Calculated properties

compound & space group & case & method & remark & result \\
\hline
BAs, doped with 10^18.8 cm⁻³ Be, grown at 865 °C with anion share 0.5 & - & - & VASP (PBEsol with hybrid band edges) & in holes, at the solubility limit & common logarithm of the doping limit per cubic centimetre 19.13 \\
AlN: AlN with 3 N, 1 Sc and 1 Si added, and 2 Al removed, in charge state +1, structure 4f9cca & - & - & our DFT code (PBEsol) & - & energy change from the start 1.16 eV \\
dinickel phosphide & Pnma, #62 & (210) surface plane & PET-MAD & - & transition-state energy E$_{TS}$ for dissociative adsorption of H$_{2}$O (ML force field for both relaxation and energies) 0.83 eV; non-dissociative H$_{2}$O adsorption energy for structures optimised and evaluated with a machine-learning interatomic potential -0.40 eV; MLIP energy of adjacent coadsorbed H$_{2}$O fragments (MLIP-relaxed structures) 0.30 eV \\
Y2Te3 & C2/m & - & DFT (r2SCAN) & - & clamped-ion permittivity ε$_{∞}$ computed with the r2SCAN functional 8.10 \\
LaPdBi & P$\bar{4}$m2, #115 & (001) surface plane & r²SCAN+rVV10 & - & E$_{surf}$ 0.89 J m⁻² \\
ω-hafnium metal & - & (20$\bar{2}$1) surface plane & DFT (r2SCAN) & - & E$_{surf}$ 2.03 J m⁻² \\
ZnTe with 10% CdTe, doped with 10^19.3 cm⁻³ Li, grown at 1000 °C with anion share 0.2 & - & - & VASP (PBEsol) & - & common logarithm of the number of holes per cubic centimeter 19.19; acceptor energy level 0.0452 eV; solid solubility as log10(atoms/cm³) 21.12; dopant supersaturation -0.386 eV \\
trisodium orthovanadate & Pnma, #62 & compare: structure & LDA against the same structure & - & relative energy ΔE$_{LDA}$ with respect to the trial's reported lower-energy structure 10 meV/atom \\
RhOF & Pmmn, #59 & - & r²SCAN+D4 & - & formation energy -1.26 eV per atom \\
Ba$_{3}$AuH$_{5}$ & P$\bar{6}$m2, #187 & - & DFT (r2SCAN) & - & density 5.60 g/cm^3; cohesive energy 2.96 eV per atom \\
Tl4OF2 & I-42m & - & hybrid DFT (HSE06) & - & theoretical energy gap 1.57 eV \\
LiSr4N2I3 & R-3m & - & r²SCAN+rVV10 & - & magnetization M 0.00 Bohr magnetons per atom \\
Nd3Ag4Si4 & Immm & (121) surface & DFT (r2SCAN) & on (121), nearest to Nd and Si & ΔE‡_diss from H$_{2}$(g) (r²SCAN) 0.13 eV; energy barrier for H$_{2}$ dissociation from the molecularly adsorbed state (r²SCAN) 0.31 eV; r2SCAN transition-state energy for H$_{2}$ dissociation 0.13 eV \\
Cd3ZnS4 & I-42m & (110) surface & HSE06, with the vacuum from r²SCAN+rVV10 & - & HSE06 depth of the valence band maximum below the vacuum level 6.68 eV; hybrid-functional (HSE06) electron affinity at the most stable facet 4.26 eV \\
silicon under +0.36% strain with aluminum impurities at a concentration of 3×10¹⁶/cm³ & - & - & VASP (r²SCAN) & the next with an even envelope & next-level splitting 26.6 meV \\
YOBr & P4/nmm & - & PBEsol ΔSCF estimate, scaled to measurement & - & estimated energy of the first Ce³⁺ 4f–5d absorption band 3.47 eV \\